## SrPd (space group Cmcm, no. 63)
r²SCAN results
remark: doubtful
bulk resistivity at room temperature: 26.6 micro-ohm cm

## W2RuPt (space group Cmmm, no. 65)
r²SCAN results
bulk resistivity at room temperature: 10.4 micro-ohm cm

## Zr2NbPd (space group P4/mmm, no. 123)
r²SCAN results
bulk resistivity at room temperature: 27.8 micro-ohm cm

## delafossite PdCoO2, +1.5% uniaxial strain along [0001]
r²SCAN results
bulk resistivity at room temperature: 5.0 micro-ohm cm
experimental value: unstrained PdCoO2 (delafossite, R-3m): resistivity 2 μΩ cm (in the basal plane, 298 K)

## Ti3GaAl2 (space group Cmmm, no. 65)
r²SCAN results
bulk resistivity at room temperature: 17.3 micro-ohm cm

## TiRhGa (space group P63/mmc, no. 194)
PBEsol results
bulk resistivity at room temperature: 23.1 micro-ohm cm

## Zr3Ag2PdAl3 (space group P-62m)
PBEsol results
bulk resistivity at room temperature: 61.6 micro-ohm cm

## ScNiGa5 (space group P4/mmm)
PBEsol results
bulk resistivity at room temperature: 13.6 micro-ohm cm

## TiVCSi (space group P-3m1)
PBEsol results
bulk resistivity at room temperature: 15.3 micro-ohm cm

## Sc3AgAl3Ge2 (space group P-62m)
r²SCAN results
bulk resistivity at room temperature: 54.9 micro-ohm cm

## CdPtSn (space group F-43m, no. 216)
r²SCAN results
bulk resistivity at room temperature: 7.5 micro-ohm cm

## TaW2 (space group Cmme, no. 67)
r²SCAN results
bulk resistivity at room temperature: 8.6 micro-ohm cm

## Ti2Ru3In (space group P4/mmm)
r²SCAN results
bulk resistivity at room temperature: 12.1 micro-ohm cm

## IrPdO2 (space group R-3m, no. 166)
r²SCAN results
bulk resistivity at room temperature: 22.8 micro-ohm cm

## Zr3Hf2AlC2 (space group P3m1, no. 156), on the lattice of Zr3Ta2AlC2
PBEsol results
bulk resistivity at room temperature: 35.8 micro-ohm cm

## Ti2PtCuIn2 (space group P-6m2, no. 187)
r²SCAN results
bulk resistivity at room temperature: 43.8 micro-ohm cm

## Sc2Ir (space group I4/mmm, no. 139)
r²SCAN results
bulk resistivity at room temperature: 36.5 micro-ohm cm

## TaW3CN3 (space group Pmm2, no. 25), on the lattice of VW3CN3
PBEsol results
bulk resistivity at room temperature: 18.2 micro-ohm cm

## Nb3Mo3Al2 (space group Pmm2, no. 25)
PBEsol results
bulk resistivity at room temperature: 95.8 micro-ohm cm

## Hf2Ti2C3 (space group I4/mmm, no. 139), on the lattice of Hf2Mo2C3
PBEsol results
bulk resistivity at room temperature: 40.2 micro-ohm cm

## TiTa2C2 (space group Immm, no. 71)
r²SCAN results
bulk resistivity at room temperature: 24.6 micro-ohm cm

## MgZrPdGa (space group F-43m, no. 216)
PBEsol results
remark: doubtful: two programs disagree under PBEsol
bulk resistivity at room temperature: 30.6 micro-ohm cm

## Ca2MgAl3 (space group R-3m, no. 166)
PBEsol results
bulk resistivity at room temperature: 12.5 micro-ohm cm

## HfZrC2 (space group Pmmn, no. 59)
PBEsol results
bulk resistivity at room temperature: 15.3 micro-ohm cm

## NiCo2Si2 (space group P3m1), on the lattice of NiCo2Ge2
r²SCAN results
bulk resistivity at room temperature: 22.9 micro-ohm cm

## Ti5CuAl4 (space group P4/mmm, no. 123)
r²SCAN results
bulk resistivity at room temperature: 24.2 micro-ohm cm

## HfIn (space group P21/m), on the lattice of NbIn
r²SCAN results
bulk resistivity at room temperature: 45.2 micro-ohm cm

## Ti4ZnInN2 (space group P-6m2, no. 187)
r²SCAN results
bulk resistivity at room temperature: 79.7 micro-ohm cm

## YCuBC (space group P4/nmm, no. 129)
PBEsol results
bulk resistivity at room temperature: 24.9 micro-ohm cm

## SrCuSi3 (space group I4mm, no. 107)
r²SCAN results
bulk resistivity at room temperature: 15.0 micro-ohm cm

## SrCaAu2 (space group Fm-3m, no. 225)
r²SCAN results
bulk resistivity at room temperature: 13.3 micro-ohm cm

## SrMgPd6 (space group P4/mmm, no. 123)
PBEsol results
bulk resistivity at room temperature: 18.5 micro-ohm cm